- Si(110) surface with each topmost Si atom capped by one hydrogen atom, reaction Si-H* + BuSH → Si-SBu* + H2 (BuSH = butanethiol), 1.25 nm² periodic slab model: HSE06-D3(BJ)//r2SCAN+rVV10 (remark: r2SCAN+rVV10 missed its lab check on barriers) activation energy Ea referenced to the adsorbed state 1.82 eV, transition-state level, with the zero of energy at the separated reactants 1.35 eV
- α-cristobalite SiO2(101) with 4.9 single silanols per nm², reaction La-O-H* + HfCl4 → La-O-HfCl3* + HCl (next cycle's ligand exchange; following O-H* + LaCp3 → O-La(C5H5)2* + CpH and then O-La(C5H5)2* + H2O → O-La(C5H5)(OH)* + CpH and then O-La(C5H5)(OH)* + H2O → O-La(OH)2* + CpH; the grafted La is bonded to two O and two OH of the surface), 1.63 nm² cell: HSE06-D3(BJ)//r2SCAN+rVV10 (remark: r2SCAN+rVV10 missed its lab check on barriers; a higher saddle may lie on the way; a lower path may exist; other bonds change too; the reference surface relaxed to a lower form) Ea (relative to the adsorbed state) 2.04 eV, ΔE‡ measured from the infinitely separated reactants -0.65 eV, reverse barrier height with respect to the products in their adsorbed state 0.01 eV, energetic span δE, max(Ej − Ei) with state j after state i, desorption included 2.40 eV